DFT results

We ran LAK on RbTiSe2 (C2/c) and found that its largest local spin magnetic moment μ_spin is 0.888 Bohr magnetons. We ran DFT-HSE06 on tetragonal CuAlSiTe4 (I-4) and found that its second-order elastic constant C33 is 49.89 GPa, its second-order elastic constant C44 is 30.58 GPa, its Poisson's ratio (Voigt–Reuss–Hill average) is 0.246, its polycrystalline longitudinal elastic wave velocity vl is 3.462 km/s, its vt (polycrystal) is 2.010 km/s and its Debye temperature from elastic constants is 214.2 K. We ran WC on 1T-PdSe2 (P-3m1) (-1% uniaxial strain along [1-100]) and found that its mean density of states in a window of roughly ±0.2 eV centred on EF is 0.421 states/eV per atom, its average vF is 5.781 10⁵ m/s, its strain-induced change in total energy is 0.560 meV per atom and its uniaxial stress σ (positive in tension) is -0.874 GPa. We ran rev-vdW-DF2 on monoclinic MnAlCl6 (C2/m) and found that its ΔEf is -1.4 eV/atom. When monoclinic Ca4Hf3TiO11 (Pm) (on the lattice of Sr4Hf3TiO11) is calculated with DFT-r2SCAN, the average nearest-neighbor distance is 2.111 Å and the Ca-site bond distance averaged over the first neighbor shell is 2.459 Å. When cubic Fe3Rh (Fm-3m) is calculated with v2-sregTM, the net spin moment is 2.3 μ_B/atom. As measured, Fe0.75Rh0.25 (alloy) has a saturation moment per atom of 2.39 μB (0 K). We ran PET-OMat-S (machine-learned potential) on Fe2CuAlC (P4/mmm) and found that its volume per atom is 11 Å³ per atom. We ran DFT-PBEsol on rhombohedral Y2C3N6 (R-3c) (+1.2% biaxial strain in the (0001) plane) and found that its calculated energy gap is 3.9 eV. We ran BEEF-vdW on tetragonal NaHSe (P4/nmm) (remark: doubtful: it relaxed to a cell whose proportions differ from the given one's by over 8%) and found that its calculated energy gap is 2.4 eV. We ran DFT-r2SCAN on Co3Ni2 (P4/mmm) and found that its mean density of states in a window of roughly ±0.2 eV centred on EF is 0.753 states/eV per atom, its spin polarisation in the vicinity of the Fermi level is -62.17 %, its Hill shear modulus is 91.88 GPa, its isotropic Young's modulus in the Voigt–Reuss–Hill (VRH) scheme is 241.6 GPa, its second-order elastic constant C11 is 440.3 GPa and its second-order elastic constant C12 is 57.43 GPa. When Pb5BeS3Se3 (P3m1) is calculated with PET-MAD-S 1.6 (machine-learned potential), the volume per atom is 32 Å³ per atom. When monoclinic VNi2Sn (P2_1/m) is calculated with BEEF-vdW, the mean density of states in a window of roughly ±0.2 eV centred on EF is 0.731 states/eV per atom.